Calculated properties

| compound | space group | method | result |
|---|---|---|---|
| C3H5NS2 | P-1 | r²SCAN+rVV10 shifted to the HSE06 gap | refractive index at long wavelengths 1.91; electronic permittivity 3.64; refractive index at 589 nm 1.97; birefringence at long wavelengths 0.442; birefringence at 589 nm 0.511; Abbe number 20 |
| KCmCl4 | P-1 | r²SCAN+rVV10 shifted to the HSE06 gap | refractive index at long wavelengths 1.73; electronic permittivity 2.99; refractive index at 589 nm 1.75; birefringence at long wavelengths 0.031; birefringence at 589 nm 0.033; Abbe number 49 |
| C13H8Cl2N6O2 | P-1 | r²SCAN+rVV10 shifted to the HSE06 gap | refractive index at long wavelengths 1.89; electronic permittivity 3.57; refractive index at 589 nm 2.01; birefringence at long wavelengths 0.491; birefringence at 589 nm 0.606; onset of direct absorption at 1 per μm 2.69 eV |
| ReCeCsN4 | P2_1/m | r²SCAN shifted to the HSE06 gap | refractive index at long wavelengths 2.39; electronic permittivity 5.73; refractive index at 589 nm 2.74; birefringence at long wavelengths 0.452; birefringence at 589 nm 0.765; onset of direct absorption at 1 per μm 2.46 eV |